DFT results

compound & symmetry & case & functional & remark & result \\
\hline
At2 Sn1 & #186 & two-dimensional structure, 2-layer slab & rVV10 & - & electron effective mass m* 0.17 mₑ \\
ordered Cd₀.₄Zn₀.₆Se & #119 & point defect Au_{Zn} (site 1 of 2), sublattice concentration 1/9 & r2SCAN+SOC & doubtful: it includes the strain energy of another functional's geometry & substitutional energy 2.54 eV \\
Al2 Ca2 Ga1 & #12 & neutral point defect V_{Al} (4-fold site), 30 atoms per supercell, pure elements as reference & DFT (r2SCAN) & - & formation enthalpy 1.25 eV \\
Al2 C2 Mn1 Mo3 & #156 & - & PET-OMat-S (machine-learned potential) & - & lowest Γ-point phonon frequency excluding acoustic modes (imaginary reported as negative) 74.43 1/cm \\
Pb6 S5(110) surface & #12 & 5.9 Å thick film & DFT (r2SCAN) & - & EA 3.00 eV \\
Mo1 N4 Ti1 V2 & #156 & - & DFT-PBEsol & - & density of states N(E) averaged over approximately E_F ± 0.4 eV 0.404 states/eV per atom \\
In5 La6 Zn1(010) surface & #65 & 16.4 Å thick film & SOGGA & doubtful: the cells may differ in a second way, such as a distortion that only some of them made, so their differences needn't come from the stated change & density of states N(E) averaged over approximately E_F ± 0.2 eV 0.717 states/eV per atom \\
cubic perovskite BaMoO3 & Pm-3m & Ge substituting for Mo, 14.3% Ge & WC & - & density of states N(E) averaged over approximately E_F ± 0.4 eV 0.336 states/eV per atom \\
ordered LiAl₀.₅Ga₀.₅Se₂ & #7 & - & optB88-vdW & doubtful: it includes the strain energy of another functional's geometry & heat of formation -1.06 eV per atom \\
N2 Sc4 Se3 & #12 & - & PBE0-1/3 & - & calculated maximum gap around the Fermi energy 3.526 eV; calculated gap between the highest occupied and lowest unoccupied levels 3.526 eV \\
Ga1 Hf1 Pd1 Ru1 & #119 & point defect Zr_{Hf}, sublattice concentration 1/8 & r2SCAN+D3(BJ) & - & density of states N(E) averaged over approximately E_F ± 0.4 eV 0.286 states/eV per atom \\
Cd4 Mg3 S4 Se3 & #1 & point defect Te_{S} (next to 1 Cd and 3 Mg), sublattice concentration 1/8 & WC & doubtful: it includes the strain energy of another functional's geometry & substitutional energy 1.26 eV \\
Al1 Cu2 Pt1 & #119 & neutral point defect Cu_{Pt}, 32 atoms per supercell, pure elements as reference & PET-OMAD-S (machine-learned potential) & - & formation enthalpy 1.23 eV \\
Ce4 Cu3 In2 Pt1 & #38 & - & HSE12s & doubtful: it includes the strain energy of another functional's geometry & mixing energy relative to Ce₂Pt₂In and Ce₂Cu₂In in the P4/mbm structure -21.25 meV/atom \\
alpha-Ti & #194 & point defect La_{Ti}, sublattice concentration 1/36 & optB88-vdW & - & density of states N(E) averaged over approximately E_F ± 0.4 eV 1.369 states/eV per atom \\
Hf1 Pd1 Si1 & #62 & point defect Ta_{Hf}, sublattice concentration 1/16 & hybrid DFT (HSE06) & - & substitutional energy 1.13 eV \\
Cs4AuBr3 & Cmmm & Te substituting for Br (site 1 of 2), 1 in 12 & LC-ωPBE & doubtful: the run may have ended in a false, metastable or unconverged electronic or spin state & calculated maximum gap around the Fermi energy 4.189 eV; calculated gap between the highest occupied and lowest unoccupied levels 0.000 eV; highest spin magnetic moment among all atomic sites 0.842 μ_B \\
ordered Lu₂Sn₀.₅Ge₀.₅Te & #82 & - & MACE-MPA-0 (machine-learned potential) & doubtful: the cell and its end members may not have kept one structure & mixing energy relative to Lu₂GeTe and Lu₂SnTe in the I-42d structure -3.275 meV/atom \\
HfCoNiSi3 & R3m & Au substituting for Ni, 1 in 4 & DFT (r2SCAN) & - & cell parameter a 3.899 Å; c-axis length 19.94 Å; mean dopant–neighbour distance over the 7 closest atoms 2.632 Å; relative change in volume per atom 1.088 % \\
Ni7 Ti5 & #164 & point defect Pd_{Ni} (12-fold site), sublattice concentration 1/21 & DFT-PBEsol & - & substitutional energy 0.08 eV \\
O1 Zr2(001) surface & #58 & 9.6 Å thick film & DFT-PBEsol & - & surface energy per unit area 1.90 J/m2 \\
Ga2 Ti2 Y1 & #139 & - & DFT-PBEsol & - & V/N 18.9 Å³ per atom \\
ordered Mg₀.₂Hg₀.₈S₀.₂Te₀.₈(010) surface & #44 & 9.1 Å thick film & DFT-PBEsol & - & calculated direct band gap 0.735 eV \\
Rh5Pt4 & I4/mmm & (001) surface, 7.7 Å film & DFT (r2SCAN) & - & vacuum work function 5.35 eV \\